DFT results

HfNb₂VC₄ [R3m, #160]
functional: PBEsol
mean density of states in a window of roughly ±0.2 eV centred on E_F: 0.412 states/eV per atom

Ni3Fe [I4/mmm], (100) surface, 5.2 Å film
functional: PBEsol
mean density of states in a window of roughly ±0.2 eV centred on E_F: 1.183 states/eV per atom
spin polarization P close to the Fermi level: -70.47 %
maximum local spin moment: 3.019 μB

NiSb₂ [Pnnm, #58], (010) facet, 9.6 Å film
functional: PBE
mean density of states in a window of roughly ±0.2 eV centred on E_F: 0.553 states/eV per atom

TiSeTe [P3m1, #156]
functional: LDA
mean density of states in a window of roughly ±0.2 eV centred on E_F: 0.433 states/eV per atom
Fermi velocity averaged over the Fermi surface: 3.859 10⁵ m/s

Ni₂AuSn [Fm3̄m, #225], (110) facet, 8.6 Å film
functional: PBE
mean density of states in a window of roughly ±0.2 eV centred on E_F: 0.630 states/eV per atom

CoNiCu [Imm2, #44]
functional: PW91
mean density of states in a window of roughly ±0.2 eV centred on E_F: 1.170 states/eV per atom
Fermi velocity averaged over the Fermi surface: 2.348 10⁵ m/s
spin polarization P close to the Fermi level: -73.11 %
maximum local spin moment: 1.657 μB

Ag₂CuSn [P2₁/m, #11]
functional: LDA
mean density of states in a window of roughly ±0.2 eV centred on E_F: 0.245 states/eV per atom

CoAg [P6̄m2, #187], (112̄0) facet, 6.8 Å film
functional: RPBE
mean density of states in a window of roughly ±0.2 eV centred on E_F: 1.037 states/eV per atom
spin polarization P close to the Fermi level: -70.93 %
maximum local spin moment: 1.858 μB

AuZnGa, film with its surfaces parallel to the (101̄0) planes, about 12 Å thick (on the ordered crystal's own axes), with Ag for the outermost Au
functional: vdW-DF2
mean density of states in a window of roughly ±0.2 eV centred on E_F: 0.336 states/eV per atom

TiPtSi₂ [Pmn2₁, #31], (100) facet, 8.0 Å film
functional: PBEsol
mean density of states in a window of roughly ±0.2 eV centred on E_F: 0.479 states/eV per atom

LaC₂, film with its surfaces parallel to the (001) planes, about 13 Å thick, with I for the outermost C
functional: PBEsol
mean density of states in a window of roughly ±0.2 eV centred on E_F: 0.317 states/eV per atom

TiTa₂W₃ [P2/m, #10], (100) facet, 5.6 Å film
functional: r2SCAN
mean density of states in a window of roughly ±0.2 eV centred on E_F: 1.169 states/eV per atom

Nb₂Mn [P3̄m1, #164], (0001) facet, 11.4 Å film
functional: LDA
remark: doubtful
mean density of states in a window of roughly ±0.2 eV centred on E_F: 1.038 states/eV per atom

hcp Hf, (0001) facet, 22.7 Å film
functional: PBEsol
mean density of states in a window of roughly ±0.2 eV centred on E_F: 1.020 states/eV per atom

ordered PtGe₀.₅Si₀.₅ [Pmn2₁, #31], (100) facet, 5.4 Å film
functional: PBEsol
mean density of states in a window of roughly ±0.2 eV centred on E_F: 0.437 states/eV per atom

BaCu [P6₃/mmc, #194], (101̄0) facet, 3.9 Å film
functional: PBE
remark: doubtful
mean density of states in a window of roughly ±0.2 eV centred on E_F: 0.910 states/eV per atom

NiCuAl₃ [P3̄m1, #164], (112̄0) facet, 4.1 Å film
functional: r2SCAN
remark: doubtful
mean density of states in a window of roughly ±0.2 eV centred on E_F: 0.560 states/eV per atom

S [Cmmm], (001) surface, 10.3 Å film
functional: PBE+D3(BJ)
mean density of states in a window of roughly ±0.2 eV centred on E_F: 0.452 states/eV per atom

WO₂, film with its surfaces parallel to the (100) planes, about 10 Å thick
functional: PBEsol
mean density of states in a window of roughly ±0.2 eV centred on E_F: 0.333 states/eV per atom

PtNi2Al3 [Cmmm]
functional: PBEsol
mean density of states in a window of roughly ±0.2 eV centred on E_F: 0.385 states/eV per atom

MoP [P6̄m2, #187]
functional: PBEsol
mean density of states in a window of roughly ±0.2 eV centred on E_F: 0.407 states/eV per atom
Fermi velocity averaged over the Fermi surface: 6.012 10⁵ m/s

TiTa [Cmmm]
functional: PBE
mean density of states in a window of roughly ±0.2 eV centred on E_F: 1.727 states/eV per atom
Fermi velocity averaged over the Fermi surface: 3.649 10⁵ m/s

D023 ZrAl₃, (100) facet, 6.0 Å film
functional: r2SCAN
mean density of states in a window of roughly ±0.2 eV centred on E_F: 0.628 states/eV per atom

ordered Ge₀.₅SiSn₀.₅C [Cm, #8]
functional: PBEsol
mean density of states in a window of roughly ±0.2 eV centred on E_F: 0.114 states/eV per atom